Simulation summary

Within r2SCAN+rVV10, Cl₆RuSc₄(010) surface (space group Pbam, #55) is found to have a surface energy γ of 0.26 J m⁻².
Nb₂Ni₃Pd₃ (space group P2₁/m, #11) was studied in r2SCAN, where its volumetric mass density equals 10.27 g/cc, its energy above the convex hull of competing phases equals 56 meV/atom, its E_coh equals 5.20 eV per atom and its N(E_F) equals 0.40 per eV per atom.
AlNbO₃ (space group Cm, #8) was studied in r2SCAN, where its bulk modulus B_0 equals 201 GPa.
LaRhSi₃(101) surface (space group I4mm, #107) was studied in r2SCAN, where its surface energy γ equals 1.39 J m⁻².
Pt₃Si(001) surface (space group P4/nmm, #129) was studied in r2SCAN, where its ΔE_ads of undissociated H₂O at the r²SCAN level equals -0.41 eV.
KS₁₂Zr₁₄ (space group Cmmm, #65) was studied in r2SCAN, where its atomic volume equals 20.4 Å^3/atom.
Within r2SCAN+rVV10, PbSnTa2S4 (space group P3m1) is found to have a volumetric mass density of 7.97 g/cc, an energy above the convex hull of competing phases of 79 meV/atom, an E_coh of 5.37 eV per atom and a N(E_F) of 0.45 per eV per atom.
Within r2SCAN, AgMg₂Pd₂ (space group P4/mbm, #127) is found to have a formation energy from the elements of -0.46 eV per atom.